Calculated properties

Crystal & System & Method & Remark & Initial-state term of ΔE$_{B}$(Be 1s) (reference: Be on the Ga site, defect charge -1) [eV] & Final-state contribution to the Be 1s core-level shift relative to Be on the Ga site in charge state -1 [eV] \\
\hline
monoclinic gallium(III) oxide & Be–C complex (Be$_{\mathrm{Ga}}$–C$_{\mathrm{O}}$), charge +1, on the O site with 3 Ga at 1.84 to 1.94 Å and the Ga site with 4 O at 1.84 to 1.87 Å, atom: Be with 2 O at 1.52 to 1.55 Å and 1 C at 1.68 Å, part of the defect & r²SCAN ΔSCF & such values missed their lab check, which had only other elements; functionals differ on Be's initial-state shifts & 0.00 & -0.12 \\